Computed values

an O vacancy near the interface of HfO2/SiO2 on Si(001), 1.3 Å into the amorphous SiO2 from interface 4, the lower (001) face of Si against SiO2, at a site bonded to 2 Si by HSE06 hybrid DFT (remark: one site in one model) => M_tot (spin) for charge state +2 0.00 Bohr magnetons, minimum Si–Si distance across the vacancy (q = +2) 4.37 Å
MgAg2Cd in Fm-3m by r2SCAN + Boltzmann transport (remark: this method missed its lab check) => phonon-limited electron mean free path at 295 K, calculated as ρλ divided by the phonon-limited resistivity 21.3 nm, current-weighted average mean free path of electrons at 295 K 22.3 nm
amorphous SiBCN network in which 8% of the atoms are hydrogen (simulation cell Si28B24N54C8H10), reaction Si-N + H2O → Si-OH + H-N of one molecule with one Si-N bond, one site chosen for a low TS energy: bond length 1.86 Å, Si under attack bound to 3 N and 1 C, departing N bound to 3 Si at 107° and 119° from the bond by r2SCAN+rVV10 (remark: the glass is a bond-switching model; this glass's gap and easiest reactions may be those of defects) => zero-point shift in the energy of the molecular precursor state at the bond (free gas and empty glass as reference) 0.11 eV, zero-point energy correction to the transition-state energy relative to the free gas and the empty glass 0.00 eV, ZPE(products) − ZPE(free reactant molecule) − ZPE(empty glass) 0.13 eV
CH2CCHCCH* → CHCCHCCH* + H* on the Al-terminated RuAl(100) surface by optB88-vdW//rev-vdW-DF2 (remark: the same calculation in rev-vdW-DF2 missed its lab check) => barrier height from the adsorbed reactant to the transition state 0.98 eV, E_TS relative to the gas-phase reactant -1.92 eV
uncovered Mo(110) vs. NH2/NH-terminated amorphous Si3N4 (4.3 and 4.3 per nm² respectively), initial uptake of Mo(CO)6 after the inhibitor benzotriazole (100 Pa; a full layer wherever it stays), precursor supplied at 10 Pa by transition-state theory on rev-vdW-DF2//r2SCAN+rVV10 (no better than guessing on published processes) (remark: this method missed its lab check on sticking probabilities; first steps on ideal surfaces, not a film's selectivity; one patch of a glass that a learned potential made; the slab has a lower form; this approach missed its lab check on selectivity; uptake on Mo(110) is rough) => base-10 logarithm of the uptake rate on Mo(110) relative to Si3N4 at 150 °C 20.7
Mg-Ti co-doped wurtzite Al0.67Sc0.33N with 4.17% Mg and 4.17% Ti on the cation sites, 0 GPa, Al28Sc16Ti2Mg2N48 quasirandom supercell, single configuration by r2SCAN+rVV10 => average AIM (Bader) charge of Al 2.49 e, average AIM (Bader) charge of Sc 1.88 e, average AIM (Bader) charge of Ti 2.03 e, average AIM (Bader) charge of Mg 1.69 e, average AIM (Bader) charge of N -2.24 e
MgSiO3 in the amorphous state, reaction Si-O + H2O → Si-OH + H-O of one molecule with one Si-O bond, single site picked for low TS energy, d(Si–O) = 1.55 Å, attacked Si coordination 4 O, leaving O coordination 1 Si + 1 Mg, ∠Si–O–Mg = 151° by r2SCAN+rVV10 (remark: a learned potential made the glass; other bonds change too; rough, as the saddle's unstable mode wasn't resolved; the attacked bond doesn't fully break) => zero-point energy correction to the transition-state energy relative to the free gas and the empty glass 0.07 eV
RP-structured Ca3Ti2O7, (001) film at 0% biaxial strain, space group Cmc21 by r2SCAN+rVV10 (remark: not checked against measurements) => total-energy difference (strained minus stress-free cell) 1.7 meV per formula unit, mean in-plane stress (positive for tension) 0.0 GPa
gaseous InMe(OH2), name: aqua(methyl)indium by ωB97X-D3(BJ) => Hirshfeld charge on In 0.20 e, q_Hirshfeld(CH₃) -0.32 e, Hirshfeld charge on the aqua ligand 0.12 e
isolated neutral Na–Hf atom pair, lowest-energy electronic solution found, vs. two non-interacting atoms by scalar-relativistic LDA (remark: not checked against measurements; lacks spin-orbit coupling, which matters here) => interaction energy at a separation of 0.9 Å 135.9 eV, interaction energy at a separation of 1 Å 89.18 eV, interaction energy at a separation of 1.1 Å 59.36 eV, interaction energy at a separation of 1.2 Å 39.76 eV, interaction energy at a separation of 1.3 Å 26.57 eV, interaction energy at a separation of 1.4 Å 17.88 eV
non-crystalline In-Ga oxide of metal composition In:Ga = 2:1, O atom (bonded to 1 In and 2 Ga; 3.14 Å from the defect) at an O vacancy holding one H (charge +1; as H on metal; the missing O was bonded to 2 In and 1 Ga; nearest metals Ga at 1.9 Å, In at 2.0 Å, In at 2.1 Å, Ga at 3.4 Å and In at 3.6 Å) by r2SCAN meta-GGA (remark: not checked against measurements; a learned potential made the glass; without the cell's charged background, about 0.2 eV higher per unit of positive charge; with the core hole its sign may differ) => initial-state O 1s core-level shift (CLS) from the mean O binding energy in the defect-free film 0.12 eV, initial-state O 1s core-level shift (CLS) from the same atom's binding energy in the pristine structure 0.05 eV
amorphous In-Zn oxide (In:Zn = 1:1), In atom (bonded to 6 O at 2.12 to 2.28 Å), defect-free, quenched sample 1 by r2SCAN with semicore states (remark: such values missed their lab check, which had only other elements; a learned potential made the glass) => ¹¹⁵In NMR quadrupolar coupling parameter C_Q -103 MHz